Calculated properties

| Compound | Case | Functional | Remark | Result |
|---|---|---|---|---|
| otherwise uncovered silicon (001) surface with 2×1 periodicity | reaction In(CH3)2* → InCH3* + CH3* (decomposition of an adsorbed fragment; the group's CH3 moves to a surface Si atom that is three or more bonds from its site, and its In atom bonds to a surface Si atom that is two bonds from its site) at the two atoms of one dimer (Si-In(CH3)2 and Si-CH3), in-plane supercell area 2.36 nm² | r2SCAN+rVV10 | the path was followed in a higher electronic state; the surface rearranged as it relaxed | difference in zero-point energy between products and reactants (products minus reactants) 0.04 eV |
| Ti(HBr)(NH) adsorbed on N/Ti-terminated TiN(100) | - | rev-vdW-DF2 | this method missed its lab check | formation energy (reference phases: Ti(s), HBr(g), NH3(g), H2(g)) -0.02 eV |
| AsH3 on bare tetragonal rutile SnO2(110) | molecular adsorbate, areal density 0.78 nm⁻² | RPBE-D3//r2SCAN+rVV10 | not checked against measurements; depends on the slab's thickness; at best metastable, as a reacted form is lower in r2SCAN+rVV10 | adsorption energy, negative when adsorption is favourable -0.88 eV |
| low-density amorphous InGaZnO4 (5.53 g/cm³) | O atom (bonded to 2 In, 1 Ga and 1 Zn; 3.01 Å from the defect) at an O vacancy holding one H (charge -1; as H on metal; the missing O was bonded to 1 Ga and 3 Zn; nearest metals Zn at 2.0 Å, Ga at 2.2 Å, Zn at 2.5 Å, Zn at 2.5 Å and Zn at 2.7 Å) | DFT (r2SCAN) | such values missed their lab check; a learned potential made the glass; it may ionize in a larger cell; metals trap two of the electrons, and in HSE06 such forms are almost never as stable as charge +1 | ¹⁷O quadrupolar coupling constant C_Q -3.61 MHz; η_Q 0.88 |
| cubic gallium monophosphide | P vacancy, charge +2, spin 1/2, about C3v symmetry, nucleus: Ga with 4 P at 2.35 to 2.40 Å, 3.66 Å from the atom with the most spin, mean of 6 alike | r2SCAN on HSE06 geometries | this charge is never the stable one | integrated spin magnetization in the atom's Voronoi volume 0.006 electrons |
| amorphous multicomponent oxide with In, Ga and Zn cations in a mole ratio of 1:1:4 | O atom (bonded to 4 Zn; 3.49 Å from the defect) at interstitial H (charge +1; as a hydroxyl; nearest metals Zn at 2.5 Å, Zn at 2.5 Å, In at 2.6 Å, Zn at 2.7 Å and In at 2.7 Å) | DFT (r2SCAN) | not checked against measurements; a learned potential made the glass; includes a lasting rearrangement of the glass; without the cell's charged background, about 0.2 eV higher per unit of positive charge; with the core hole its sign may differ | initial-state O 1s core-level binding energy shift relative to the O average in the defect-free film -0.46 eV; O 1s BE shift (initial state only, same atom, defective minus pristine) 0.01 eV |
| PtCl2(CO)2 + HCOOH → Pt(HCOO)Cl(CO)2 + HCl (gas-phase protonolysis) | - | ωB97M-V//ωB97X-D3(BJ) | - | transmission coefficient κ (Eckart tunneling, highest TS, 100 °C) 1; transmission coefficient κ (Eckart tunneling, highest TS, 200 °C) 1; transmission coefficient κ (Eckart tunneling, highest TS, 300 °C) 1; transmission coefficient κ (Eckart tunneling, highest TS, 400 °C) 1 |
| amorphous In-Ga oxide (In:Ga = 2:1) | In atom (neighbours O at 2.12, 2.12, 2.13, 2.21 and 2.21 Å; nearest metal In at 3.15 Å; 2.12 Å from the defect) at an O vacancy (charge +1; the missing O was bonded to 2 In and 1 Ga; nearest metals In at 1.8 Å, In at 2.1 Å, Ga at 2.6 Å, Ga at 3.2 Å and Ga at 3.4 Å) | HSE06 on r2SCAN geometries | not checked against measurements; a learned potential made the glass; this method's Ga and In couplings were 30 to 70% too small in two measured radicals; the isotropic part lacks core polarization; this form is never the stable one in HSE06 | ¹¹⁵In hyperfine tensor average (A_xx + A_yy + A_zz)/3 445 MHz; smallest-magnitude principal value of the ¹¹⁵In hyperfine tensor 410 MHz; intermediate-magnitude principal value of the ¹¹⁵In hyperfine tensor 414 MHz; principal value of A(¹¹⁵In) with the largest magnitude 511 MHz |